Calculated properties

CaMnN₂ (P6₃/mmc), under biaxial strain of +1% in the (112̄0) plane by PET-OMat-S (machine-learned potential) => E(ε) − E(0) 2.856 meV atom⁻¹, average of the two in-plane principal stresses (tension taken as positive) 4.143 GPa
beta-BaCu₂S₂, under uniaxial strain of +2% in the [100] direction, other dimensions fixed by RPBE => E(ε) − E(0) 2.592 meV atom⁻¹, uniaxial normal stress (compression negative) 2.124 GPa